formula & system & functional & remark & result \\
\hline
reaction CH3OH* → CH3* + OH* on Ru(10-15) precovered with 2.2 tmm per nm² & 1.35 nm² cell, tmm: trimethylenemethane & rev-vdW-DF2 & this method missed its lab check on clean surfaces' barriers; the layer rearranges into a lower form than its reference; the layer has a lower arrangement that the search missed; counts from the reactant's rearranged layer; the search may have missed a lower arrangement of the layer & forward barrier E$_{a}$,fwd, referenced to the adsorbed reactant 1.41 eV \\
reaction Ir(CH2CHCHCH2)(Cp)* → Ir(Cp)* + CH2CHCHCH2* on Ir(111) precovered with 5.6 NH per nm² & supercell area of 1.61 nm² & optB88-vdW//rev-vdW-DF2 & the same calculation in rev-vdW-DF2 missed its lab check on clean surfaces' barriers; the layer rearranges into a lower form than its reference; the layer has a lower arrangement that the search missed; counts from the reactant's rearranged layer; the top may be too high, as its layer is in a higher form than the reactant's; the search may have missed a lower arrangement of the layer; DFT didn't follow the whole path & forward barrier E$_{a}$,fwd, referenced to the adsorbed reactant 2.27 eV \\
surface reaction Mo(C$_{6}$H$_{6}$)$_{2}$(ad) → Mo(C$_{6}$H$_{6}$)(ad) + C$_{6}$H$_{6}$(ad) on Si-terminated MoSi$_{2}$(10$\bar{1}$1) (hexagonal phase) & - & optB88-vdW//rev-vdW-DF2 & the same calculation in rev-vdW-DF2 missed its lab check; DFT didn't follow the whole path & forward barrier E$_{a}$,fwd, referenced to the adsorbed reactant 1.04 eV; TS energy vs. gas-phase reactant -0.30 eV \\
surface step SiH$_{3}$N(C(CH$_{3}$)(NCH(CH$_{3}$)$_{2}$))(CH(CH$_{3}$)$_{2}$)* → SiH$_{3}$* + iPr-amd* on Ni/Si-terminated NiSi (010) (cell setting b < a < c) & iPr-amd: N,N'-diisopropylacetamidinate & rev-vdW-DF2 & this method missed its lab check; a lower, chelated state may have been missed; the surface itself rearranges; the barrier may be too low, as DFT didn't follow the whole path & forward barrier E$_{a}$,fwd, referenced to the adsorbed reactant 0.94 eV \\
surface reaction BH$_{3}$(ads) → BH$_{2}$(ads) + H(ads) on Cp-covered Mo(110) (2.3 Cp nm⁻²) & supercell area of 1.75 nm² & rev-vdW-DF2 & this method missed its lab check on clean surfaces' barriers; the barrier may be too high, as the path starts above the reactants' lowest state & forward barrier E$_{a}$,fwd, referenced to the adsorbed reactant 0.53 eV; reverse activation energy relative to the separately adsorbed products 0.59 eV \\
*CH$_{3}$CH(CH$_{3}$)OH → *CH$_{3}$CH(CH$_{2}$)OH + *H over Pt(111) & - & optB88-vdW//rev-vdW-DF2 & the same calculation in rev-vdW-DF2 missed its lab check & forward barrier E$_{a}$,fwd, referenced to the adsorbed reactant 0.92 eV; TS energy vs. gas-phase reactant 0.11 eV \\
reaction Al(N(CH3)2)3* → Al(N(CH3)2)2* + N(CH3)2* on Al/Ni-terminated NiAl(110) precovered with 1.2 iPr-dad per nm² & 1.64 nm² cell, iPr-dad: 1,4-diisopropyl-1,4-diazabutadiene & RPBE//rev-vdW-DF2 & the reactant is unbound in this method, so this means little & forward barrier E$_{a}$,fwd, referenced to the adsorbed reactant 0.97 eV \\
reaction Zr(CH3)CpCl2* → ZrCpCl2* + CH3* on Al-terminated D023-ZrAl3(110) & - & RPBE//rev-vdW-DF2 & - & forward barrier E$_{a}$,fwd, referenced to the adsorbed reactant 0.00 eV \\
the reaction Ti(CH3)Cp2* → TiCp2* + CH3* on Si/Ti-terminated Ti5Si3(0001) & - & r2SCAN+rVV10//rev-vdW-DF2 & the same calculation in rev-vdW-DF2 missed its lab check; run without spin, with rev-vdW-DF2's change with spin added; the program warned about an electronic state; an adsorbate's ring lies on the surface, and has nearly left its metal & forward barrier E$_{a}$,fwd, referenced to the adsorbed reactant 0.71 eV \\
dissociation of adsorbed Si$_{3}$H$_{8}$ into adsorbed SiH$_{3}$SiH$_{2}$ and SiH$_{3}$ on the Co/Si-terminated CoSi(100) surface bearing 1.3 N,N'-diisopropylacetamidinate (iPr-amd) per nm² & 1.56 nm² cell, iPr-amd: N,N'-diisopropylacetamidinate & rev-vdW-DF2 & this method missed its lab check on clean surfaces' barriers; an adsorbate has partly split; an adsorbed state may be short-lived; it may split as it lands & forward barrier E$_{a}$,fwd, referenced to the adsorbed reactant 0.39 eV \\
elementary step C$_{2}$H$_{6}$_ad → 2 CH$_{3}$_ad on Al-terminated Ni$_{2}$Al$_{3}$(10$\bar{1}$1) & - & RPBE//rev-vdW-DF2 & - & forward barrier E$_{a}$,fwd, referenced to the adsorbed reactant 2.23 eV; TS energy vs. gas-phase reactant 2.32 eV \\
the reaction Rh(MeCp)(chd)* → Rh(chd)* + (MeCp)* on Rh(211) precovered with 7.3 CO per nm² & 1.78 nm² cell, chd: 1,3-cyclohexadiene & RPBE//rev-vdW-DF2 & the reactant is unbound in this method, so this means little & forward barrier E$_{a}$,fwd, referenced to the adsorbed reactant 1.54 eV \\